First-principles data

Compound	Space group	System	Functional	Remark	Result
InF3(01-12)	-	reaction In(acac)* + F* + Hacac(g) → In(acac)2* + HF(g) at a top In atom (originally bonded to 6 F), 1.17 nm² cell	ωB97M-V//r2SCAN+rVV10	not checked against measurements; a state may be metastable; crowded by its periodic images	energy of reaction for ligand uptake -0.02 eV
the gas-phase dissociation RuI(CO)3 → RuI(CO)2 + CO	-	-	PBE0-D3(BJ)//ωB97X-D3(BJ)	not checked against measurements	bond dissociation energy at 0 K 1.43 eV
a 4-layer stack of WSe2 in AbA CaC AbA BcB stacking	-	sites lettered from the bottom, anions in capitals	LDA	not checked against measurements	Δz between the facing atomic planes of layers 1 and 2 (bottom layer = 1) 3.082 Å; Δz between the facing atomic planes of layers 2 and 3 (bottom layer = 1) 3.087 Å; Δz between the facing atomic planes of layers 3 and 4 (bottom layer = 1) 3.080 Å
amorphous-phase InGaZnO4	-	O atom (bonded to 2 In and 2 Zn; 2.72 Å from the defect) at an O vacancy holding one H (charge +1; as H on metal; the missing O was bonded to 3 In and 1 Zn; nearest metals Zn at 1.8 Å, In at 2.1 Å, In at 2.4 Å, In at 2.5 Å and Ga at 3.6 Å)	r²SCAN	not checked against measurements; a learned potential made the glass; without the cell's charged background, about 0.2 eV higher per unit of positive charge; with the core hole its sign may differ	initial-state O 1s core-level shift (CLS) from the mean O binding energy in the defect-free film 0.72 eV; initial-state ΔBE(O 1s) vs. the same atom without the defect 0.36 eV
amorphous mixed oxide of indium, gallium and zinc in the atomic proportions 3:1:2	-	O atom (bonded to 1 In, 1 Ga and 1 Zn; 3.61 Å from the defect) at interstitial H (charge -1; as H on metal; nearest metals In at 1.7 Å, In at 3.1 Å, In at 3.3 Å, Ga at 3.6 Å and Zn at 3.7 Å)	HSE06 on r2SCAN geometries	such values missed their lab check; a learned potential made the glass; usually not the lowest form at this charge	¹⁷O NMR quadrupolar coupling parameter C_Q 5.48 MHz
gas-phase dissociative ionization e⁻ + Ru(Me-amd)2(CO) → Ru(Me-amd)(CO) + Me-amd⁺ (rearranged) + 2 e⁻	-	Me-amd: N,N'-dimethylacetamidinato	B2GP-PLYP-D3(BJ)//ωB97X-D3(BJ)	not checked against measurements	thermochemical reaction threshold ΔE(0 K) 11.93 eV
V_O near the interfaces of a HfO2/SiO2 bilayer on Si(001)	-	0.1 Å into the amorphous SiO2 from interface 1, the upper (001) face of Si against SiO2, at a site bonded to 2 Si	r²SCAN	one site in one model; one charge is only metastable; a lower electronic state wasn't relaxed; the same calculation in HSE06 missed its lab check	0/-2 CTL with respect to the VBM of Si 1.96 eV
CoSi	P213	Ru on Si's site	r²SCAN	not checked against measurements; it's magnetic in only some functionals	formation energy relative to the most stable Ru site in the extreme Co-rich limit, where a native defect has zero formation energy 1.01 eV; formation energy relative to the most stable Ru site in the extreme Si-rich limit, where a native defect has zero formation energy 4.37 eV; ΔE_f relative to the most stable Ru site (midpoint chemical potentials) 2.69 eV
wurtzite AlN with Mg on 16.7% of the cation sites and Ti on 16.7% of the cation sites	-	(0001) film at +1% biaxial strain, one quasi-random Al32Mg8Ti8N48 cell, single domain	r²SCAN	not checked against measurements	stiffness coefficient C11 318 GPa; stiffness coefficient C12 127 GPa; stiffness coefficient C13 117 GPa; stiffness coefficient C33 230 GPa; stiffness coefficient C44 108 GPa
unpassivated Ge(111)-2×2 surface with germanium adatoms	-	reaction Si2H6(g) → SiH3* + SiH3* (dissociative adsorption; SiH3 goes to the Ge adatom and SiH3 to the Ge rest atom) at an adatom and the nearest rest atom (bare Ge and bare Ge), 1.66 nm² cell	RPBE//r2SCAN+rVV10	r2SCAN+rVV10 missed its lab check on barriers	activation energy from the adsorbed state 0.90 eV; energy of the transition state above the separated reactants 1.11 eV; reverse activation barrier E_a(rev) 1.64 eV; ΔE‡_overall, largest rise from any state to a subsequent one 1.11 eV
amorphous mixed oxide of indium, gallium and zinc in the atomic proportions 1:3:6	-	Zn atom (with a share of the trapped electrons; neighbours O at 1.96, 1.98 and 2.03 Å; nearest metal Ga at 2.52 Å; 1.53 Å from the defect) at an O vacancy (charge 0; the missing O was bonded to 1 Ga and 3 Zn; nearest metals Zn at 1.5 Å, Ga at 1.5 Å, Zn at 2.0 Å, Zn at 2.3 Å and Zn at 3.4 Å)	r²SCAN	not checked against measurements; a learned potential made the glass; with the core hole its sign may differ	initial-state Zn 1s core-level shift (CLS) from the mean Zn binding energy in the defect-free film 0.59 eV; initial-state ΔBE(Zn 1s) vs. the same atom without the defect 0.85 eV
Cl atom at the coherent Rh/Ru interface with Rh(111) ∥ Ru(0001)	-	one solute atom per 0.75 nm², matched at 1:1 surface cells, rotated by 0°, Ru strained by -0.6% and -0.6%	r²SCAN	this method missed its lab check; an idealized interface, with no sites tried inside the Ru; the host has moments that may be an artifact; the conductor would break within itself first	Rice-Wang ΔW_sep per solute, solute retained on the cleaved Ru surface (< 0 embrittling) -5.13 eV; ΔW_sep (solute on the Ru fracture surface) -1.10 J/m2
clean (-111) surface of monoclinic HfO2	-	ordered monolayer of the phosphonic acid C11H23O3P (R-PO(OH)2 → RPO3H* + H*, R = undec-10-enyl, H* on a surface anion), 4.58 molecules per nm², 2 per cell	r2SCAN+rVV10 on rev-vdW-DF2 geometries	this kind of calculation missed its lab check; such changes were mostly too negative; a proton has passed between the heads, so the equation gives their average form	coating-induced work function change Δφ from the vacuum level shift under flat-band conditions -0.97 eV
gaseous SiF(OH)⁻	-	doublet, anion of: fluoro(hydroxo)silicon	ωB97X-D3(BJ)	more diffuse functions might bind the anion more; the ion is at best metastable	E_ZPE 0.403 eV
bare Si(001)-(2×1) surface, biaxial strain +3.0%	-	reaction SiH2Cl2(g) → SiH2Cl* + Cl* (dissociative adsorption; the two halves go to facing atoms of two dimer rows) at whichever two nearby dimer atoms give the lowest path (bare Si and bare Si), 2.51 nm² cell	transition-state theory on HSE06-D3(BJ)//r2SCAN+rVV10	r2SCAN+rVV10 missed its lab check on barriers; a bare dimer is flat rather than buckled in some state; a barrierless path may exist; its electronic state is in doubt; on this stretched face a flat dimer may be lower	log10(rate/s⁻¹) per free site from the gas at 1 Torr, 600 °C 4.4; log10(rate/s⁻¹) per free site from the gas at 1 Torr, 800 °C 4.0; log10(rate/s⁻¹) per free site from the gas at 1 Torr, 1000 °C 3.7
anatase TiO2 co-doped with 2 Sc and 1 W on Ti sites per 8 formula units	-	lowest arrangement found, stress-free, space group P1, the ideal anatase cell's axes a ≤ b	GGA-PBEsol	the same calculation in PBEsol on the r2SCAN+rVV10 structure missed its lab check	optical dielectric constant along the a axis 6.06; b-axis optical permittivity 5.92; high-frequency relative permittivity parallel to the c axis 5.54